[r2SCAN+rVV10, with independent particles] Sc5AsTe5 (C2/m): Im(ñ) of the film at 193 nm = 1.79, film RI at 193 nm = 1.93
[r2SCAN, with independent particles] CrCo3 (P-6m2): Im(ñ) of the film at 193 nm = 1.90, film RI at 193 nm = 1.00, absorber thickness for OD = 3 at λ = 193 nm = 60 nm